Within DFT-HSE06, a Si vacancy near the interface of HfSiO4 on Si(001) (0.4 Å into the Si from interface 1, the upper (001) face of Si against HfSiO4, at a site bonded to 2 O + 2 Si) (remark: one site in one model; one charge is only metastable; includes a wider rearrangement of the stack; not converged with the cell's size; this method missed its lab check; includes rebonding) is found to have an offset ΔQ of the potential energy minima in the configuration coordinate diagram, 0/-2 of 20.5 amu^½ Å.

Within RPBE + harmonic transition-state theory on rescaled r2SCAN geometries and vibrations, diffusion of interstitial O in hexagonal HfB2 [No. 191] (parallel to [001], where diffusion is fastest, H2O and H2 partial pressures of 1 bar each, dilute-solution approximation, ignoring compound formation) (remark: not checked against measurements) is found to have a log₁₀ of the permeability Φ (atoms m⁻¹ s⁻¹) at 100 °C of -53.0, a log₁₀ of the permeability Φ (atoms m⁻¹ s⁻¹) at 400 °C of -20.2 and a log₁₀ of the permeability Φ (atoms m⁻¹ s⁻¹) at 800 °C of -4.8.

Ru on Sn's site in rutile SnO2 [P42/mnm] (charge 0, spin 1, about D2h symmetry, nucleus: Sn with 6 O at 2.06 to 2.07 Å, 3.7 Å from the atom with the most spin, mean of 4 alike) was studied in r2SCAN on HSE06 geometries, where its Voronoi spin population of the atom equals 0.000 electrons.

Within transition-state theory on HSE06-D3(BJ)//r2SCAN+rVV10 with a CCSD(T) cluster correction, the reaction O-SiH2(NMe2)* + H2O → O-SiH2(OH)* + HNMe2 (co-reactant's ligand exchange; following O-H* + SiH2(NMe2)2 → O-SiH2(NMe2)* + HNMe2; the grafted Si is bonded to one O of the surface) on (101) surface of α-cristobalite SiO2 with 4.9 Q³ silanols per nm² (1.63 nm² supercell) (remark: r2SCAN+rVV10 missed its lab check on barriers) is found to have a log10 of the reaction rate per free site (s⁻¹) from the gas phase at 1 Torr and 100 °C of -1.0, a log10 of the reaction rate per free site (s⁻¹) from the gas phase at 1 Torr and 200 °C of -0.6, a log10 of the reaction rate per free site (s⁻¹) from the gas phase at 1 Torr and 300 °C of -0.4, a log10 of the reaction rate per free site (s⁻¹) from the gas phase at 1 Torr and 400 °C of -0.2, a decadic logarithm of the unimolecular rate constant (s⁻¹) for reaction of the adsorbed complex at 100 °C of 1.5 and a decadic logarithm of the unimolecular rate constant (s⁻¹) for reaction of the adsorbed complex at 200 °C of 3.6.

HCOOH(ads) → CHOH(ads) + O(ads) on Rh(211) at a CO precoverage of 9.4 nm⁻² (surface cell area 1.07 nm²) was studied in r2SCAN+rVV10//rev-vdW-DF2 (remark: not checked against measurements; the slab's lower magnetic state isn't used), where its reaction energy with each species adsorbed separately equals 0.95 eV.

a freestanding (101)-oriented tetragonal HfO2 (P42/nmc) thin film with a thickness of 6 cation layers (indexing cell 3.6 × 3.6 × 5.2 Å, adsorbates: none, defects per 45 Å² cell: 2 Lu_Hf and 1 V_O, dopant location: middle layers) was studied in r2SCAN+rVV10 (remark: not checked against measurements; includes the doped film's leaving its phase), where its closest Lu···Lu contact distance equals 3.50 Å, its d_min(Lu–V_O) equals 4.02 Å and its mean bond-vector change far from the dopant atoms equals 0.44 Å.

An O atom (bonded to 1 In and 2 Ga at 1.88 to 2.11 Å) in amorphous ternary oxide containing indium and gallium in a mole ratio of 1 to 2 (non-defective cell, melt-quench realization 5) was studied in HSE06 on r2SCAN geometries (remark: such values missed their lab check; a learned potential made the glass), where its NQCC C_Q for ¹⁷O equals 4.59 MHz.

Within ωB97X-D3(BJ), the gas-phase addition of Si2H6 to MoOCl3 to form Mo(SiH3O)(SiH3)Cl3 is found to have a Hirshfeld charge of Mo in the first reactant of 0.76 e, a silicon-silicon internuclear separation in the reacting bond of the second reactant of 2.33 Å, a Mayer bond order of the reacting Si–Si bond in the second reactant of 0.95 and a second reactant's Hirshfeld charge on the reaction-site silicon atom of 0.2 e.